DFT results

DFT-PBEsol run on SnTiSr2O6 (Pmm2), in the unit cell of Ba2TiSnO6 finished: mean distance to the nearest neighbour = 2.097 Å, mean distance from the Sr site to its 12 nearest neighbours = 2.882 Å
DFT-r2SCAN run on ZrHf3O8 (P1), [010]–[001] shear strain: +4.5% finished: mean distance to the nearest neighbour = 2.067 Å, shortest distance from O to its first shell of neighbours = 2.023 Å, longest distance from O to its first shell of neighbours = 2.325 Å